Calculated properties

At the harmonic phonons in HSE06 (as a correction to r2SCAN's) level, aluminum vanadate (space group P3121, #152) (element: V) (remark: relaxed again to a volume 9% larger than its try's) shows a lowest HSE06 optical phonon frequency at Γ (negative if imaginary) of 21 cm-1, a highest zone-centre mode wavenumber from HSE06 neglecting LO/TO splitting of 1083 cm-1, a lowest phonon frequency at cell-doubling wavevectors (HSE06, negative if imaginary) of 19 cm-1, a largest imaginary phonon frequency (HSE06, given as negative, 0 if none) of 0 cm-1, a HSE06 maximum phonon frequency ω_max of 1089 cm-1 and a HSE06 mean phonon frequency ⟨ω⟩ of 456 cm-1.

According to r2SCAN+rVV10, LaSr2Si5 (space group Cmcm, #63) has a spectral width of the hyperbolic region of 0.00 eV, a C* of 17, a L* colour parameter of 65, an a* (+ red, − green) of 17, a color coordinate b* of -4 and a minimum ħω_p over polarizations of 2.16 eV.

According to r2SCAN, from the optical spectrum, Ba2PbSbO6 (space group R-3) has a plasma frequency ωp of the free electrons of 2.83 eV.

At the r2SCAN+rVV10 level, ordered Cs0.5Na0.5SnSb (space group R-3m, #166) shows a κL along a at 300 K (BTE, r2SCAN) of 1.18 W/(m K), a lattice thermal cond. κ_latt ∥ b (T = 300 K, r2SCAN, Boltzmann eq.) of 1.18 W/(m K), a r2SCAN BTE lattice thermal conductivity along c at 300 K of 0.77 W/(m K), a phonon mean free path at 50% cumulative lattice thermal conductivity at 300 K (BTE, r2SCAN) of 9.2 nm, a lattice contribution to the thermal conductivity at 300 K (directional average, single isotope per element, r2SCAN + BTE) of 1.04 W/(m K) and a four-phonon (4ph) share of scattering among the phonons responsible for heat transport at 300 K from the Peierls–Boltzmann equation in r2SCAN of 19.8 %.

According to r2SCAN+rVV10, PbAg2Na4Br4Cl4 (space group I4/mmm, #139) has a ΔEf of -1.41 eV/atom.

At the DFT (r2SCAN) level, Sc3O2N (space group P-3m1, #164) shows a mass density of 4.50 g/cm3, an E_hull (compound itself excluded from the hull) of 37 meV per atom, a crystal binding energy relative to isolated atoms of 6.64 eV/atom and a DOS(EF) of 0.32 per eV per atom.

At the Meep, on r2SCAN with the gap of G₀W₀@r2SCAN level, GaBa3N3HF (space group P-1, #2) (gap: G0W0, wavelength: 193, period: 100, width: 30, height: 150) shows a wire-grid extinction ratio (ER) at λ = 193 nm of 48.1 dB and a wire-grid polarizer transmittance at 193 nm of 28 %.

According to r2SCAN+rVV10, MnSb2S4 (space group R-3m) has a min. optical phonon freq. of 40 cm-1.

According to r2SCAN+rVV10, W2NbCsSe6 (space group P-62m, #189) has a ΔEf of -0.91 eV/atom.

At the DFT (r2SCAN) level, RbHg4 (space group I4/mmm) shows a mass density of 9.22 g/cm3, an E_hull (compound itself excluded from the hull) of 16 meV per atom, a crystal binding energy relative to isolated atoms of 0.74 eV/atom and a DOS(EF) of 0.48 per eV per atom.

At the hybrid DFT (HSE06) level, Li2Pb2O3 (space group I213) shows a calculated E_gap of 2.19 eV.

According to hybrid DFT (HSE06), Ge4SbTe4 (space group P3m1, #156) has a calculated Eg (direct) of 0.55 eV.

According to anisotropic Eliashberg theory in r2SCAN, Ba3O2 (space group P4/nmm, #129) (spin-orbit: if heavy) has an anisotropic Eliashberg Tc (r2SCAN, with any spin-orbit correction) of 0.3 K.

At the DFT (r2SCAN) level, KNa11Al4F24 (space group P1) shows a hydrostatic piezoelectric coefficient dh of 0.3 pC/N, a max. piezoelectric shear coefficient d_shear of 2.7 pC/N and a maximum thickness-shear electromechanical coupling coefficient k² of 0.3 %.

At the r2SCAN+rVV10 level, Ta3Te2 (space group I4/mmm, #139) shows a magnetization M of 0.00 μB per atom.

According to DFT (r2SCAN), Cr2AlGa2La3O12 (space group I-42d, #122) has a magnetization M of 0.00 μB per atom.